Computed values

RPBE run on YInN₂ (space group P4/mmm) (remark: doubtful) finished: density of electronic states g(E) within roughly 0.2 eV on either side of the Fermi level = 0.018 states/eV per atom
DFT (PBE) run on RuFe2 (space group Fmmm), (100) surface, 7.2 Å film finished: density of electronic states g(E) within roughly 0.2 eV on either side of the Fermi level = 1.364 states/eV per atom, spin polarization near the Fermi level = -11.26 %, largest local spin magnetic moment μ_spin = 2.837 μB
DFT (PBE) run on NbMoN₂ (space group P6₃/mmc) finished: density of electronic states g(E) within roughly 0.2 eV on either side of the Fermi level = 0.353 states/eV per atom
DFT (PBEsol) run on Ru₂FeSi (space group Fm3̄m), (1 1 0)-oriented surface, film thickness 4.2 Å finished: density of electronic states g(E) within roughly 0.2 eV on either side of the Fermi level = 1.349 states/eV per atom, spin polarization near the Fermi level = 26.70 %, largest local spin magnetic moment μ_spin = 2.858 μB
PBE+D4 run on AuGa (space group Pnma), (0 0 1)-oriented surface, film thickness 6.5 Å (remark: doubtful) finished: density of electronic states g(E) within roughly 0.2 eV on either side of the Fermi level = 0.288 states/eV per atom
DFT (PBE) run on LaRhSi3 (space group I4mm), (100) surface, 8.6 Å film finished: density of electronic states g(E) within roughly 0.2 eV on either side of the Fermi level = 0.466 states/eV per atom
r²SCAN+rVV10 run on LaPtGe (space group I4₁md) finished: density of electronic states g(E) within roughly 0.2 eV on either side of the Fermi level = 0.566 states/eV per atom
DFT (PBE) run on Cs₂GeCS (space group P6̄m2) (remark: doubtful) finished: density of electronic states g(E) within roughly 0.2 eV on either side of the Fermi level = 0.610 states/eV per atom
DFT-LDA run on InLiO (space group P4/mmm), (1 1 0)-oriented surface, film thickness 4.1 Å finished: density of electronic states g(E) within roughly 0.2 eV on either side of the Fermi level = 0.225 states/eV per atom
DFT (PBEsol) run on gamma-molybdenum monocarbide (space group P6̄m2), (112̄0)-oriented surface, film thickness 7.2 Å finished: density of electronic states g(E) within roughly 0.2 eV on either side of the Fermi level = 0.476 states/eV per atom
DFT (PBEsol) run on B2 TiRu (space group Pm-3m) finished: density of electronic states g(E) within roughly 0.2 eV on either side of the Fermi level = 0.255 states/eV per atom, average Fermi velocity = 7.085 10⁵ m/s
PW91 run on FeCoPd₂ (space group Pmmm), (1 1 0)-oriented surface, film thickness 8.8 Å finished: density of electronic states g(E) within roughly 0.2 eV on either side of the Fermi level = 0.958 states/eV per atom, spin polarization near the Fermi level = -73.30 %, largest local spin magnetic moment μ_spin = 3.212 μB
DFT (PBEsol) run on SiC (silicon carbide) (space group P6₃/mmc), (101̄0)-oriented surface, film thickness 7.4 Å finished: density of electronic states g(E) within roughly 0.2 eV on either side of the Fermi level = 0.418 states/eV per atom
r2SCAN meta-GGA run on WSiGe (space group Pmmn), (0 1 0)-oriented surface, film thickness 4.0 Å finished: density of electronic states g(E) within roughly 0.2 eV on either side of the Fermi level = 0.990 states/eV per atom
DFT (PBE) run on NbMo (space group Cmmm), (010) surface, 13.8 Å film finished: density of electronic states g(E) within roughly 0.2 eV on either side of the Fermi level = 0.829 states/eV per atom
DFT (PBEsol) run on FeCo₂Pd₂ (space group C2/m), (0 0 1)-oriented surface, film thickness 10.4 Å finished: density of electronic states g(E) within roughly 0.2 eV on either side of the Fermi level = 0.964 states/eV per atom, spin polarization near the Fermi level = -70.45 %, largest local spin magnetic moment μ_spin = 2.827 μB